First-principles data

At the HSE06 level, GaB4As2P2Sb in P1 (remark: doubtful: it includes the strain energy of another functional's geometry) shows an energy of mixing from GaB4P4Sb and GaB4As4Sb in the I-4 structure of 3.137 meV/atom.